DFT results

At the HSE06 level, an aluminum interstitial in 2H-aluminum nitride (overall spin moment 0 μB when the defect charge is +1, 1 μB when it is 0) (remark: such values missed their lab check) shows an energy released on relaxing charge state +1 from the equilibrium geometry of charge state 0 to its own of 0.97 eV, a HR factor, q = +1, starting at the q = 0 geometry of 25, a ħω_eff, charge state q = +1, along the +1/0 configuration coordinate of 34 meV, an energy released on relaxing charge state 0 from the equilibrium geometry of charge state +1 to its own of 0.88 eV, a HR factor, q = 0, starting at the q = +1 geometry of 20 and a ħω_eff, charge state q = 0, along the +1/0 configuration coordinate of 38 meV.

At the r2SCAN level, Zr on Si's site next to interstitial O in α-quartz SiO2 (space group P3221) (net spin 0 μB at charge 0 and 1 μB at charge -1) (remark: a lower electronic state was found; such values missed their lab check) shows an energy released on relaxing charge state 0 from the equilibrium geometry of charge state -1 to its own of 2.18 eV, a HR factor, q = 0, starting at the q = -1 geometry of 48, a ħω_eff, charge state q = 0, along the 0/-1 configuration coordinate of 41 meV and a ħω_eff, charge state q = -1, along the 0/-1 configuration coordinate of 47 meV.

According to HSE06, silicon-site gallium in zinc-blende silicon carbide (overall spin moment 1 μB when the defect charge is 0, 0 μB when it is -1) (remark: from an extrapolated curve; such values missed their lab check) has an energy released on relaxing charge state 0 from the equilibrium geometry of charge state -1 to its own of 0.23 eV and a HR factor, q = 0, starting at the q = -1 geometry of 4.2.

At the r2SCAN level, Re on In's site in bixbyite In2O3 (space group Ia-3) (on the In site with 6 O neighbours at a mean 2.19 Å, net spin 0 μB at charge +4 and 1 μB at charge +3) (remark: such values missed their lab check) shows an energy released on relaxing charge state +4 from the equilibrium geometry of charge state +3 to its own of 0.65 eV, a HR factor, q = +4, starting at the q = +3 geometry of 14, a ħω_eff, charge state q = +4, along the +4/+3 configuration coordinate of 40 meV, an energy released on relaxing charge state +3 from the equilibrium geometry of charge state +4 to its own of 0.69 eV, a HR factor, q = +3, starting at the q = +4 geometry of 15 and a ħω_eff, charge state q = +3, along the +4/+3 configuration coordinate of 41 meV.

At the DD-r2SCAN level, oxygen at an interstitial site paired with substitutional platinum in diamond cubic silicon (overall spin moment 1 μB when the defect charge is +1, 0 μB when it is 0) (remark: such values missed their lab check) shows an energy released on relaxing charge state +1 from the equilibrium geometry of charge state 0 to its own of 0.10 eV, a HR factor, q = +1, starting at the q = 0 geometry of 5.5, a ħω_eff, charge state q = +1, along the +1/0 configuration coordinate of 19 meV, an energy released on relaxing charge state 0 from the equilibrium geometry of charge state +1 to its own of 0.12 eV, a HR factor, q = 0, starting at the q = +1 geometry of 6.2 and a ħω_eff, charge state q = 0, along the +1/0 configuration coordinate of 20 meV.